First-principles data

Sc-substituted m-phase HfO2 (P21/c) with a Sc cation fraction of 6.25% and a compensating O-vacancy fraction of 1.56%, εxx = εyy = +2% referred to the polar phase's (001) plane, this phase's own lowest-energy orientation, one SQS realization, Hf30Sc2O63
functional: r2SCAN+rVV10
average length of bonds to Hf: 2.121 angstrom

model 4 of SiO2 on polar 4H-SiC surfaces, added F atom (bonded to 1 H at 0.94 Å; 1.7 Å into the amorphous SiO2 from the interface at the Si face (0001) of 4H-SiC) at a regular C-C bond with added F (charge +1; 0.2 Å into the 4H-SiC from the interface at the Si face (0001) of 4H-SiC) in a stack
functional: r2SCAN ΔSCF on HSE06 geometries
remark: atoms' shifts narrowly missed their lab check; one small model of the interface; the passivant doesn't stay bonded at the defect; a bond of the stack has broken; the named bond stays whole, and another breaks
F 1s core-electron binding energy (CEBE) from the 4H-SiC VBM, with one-line calibration to experiment: 685.28 eV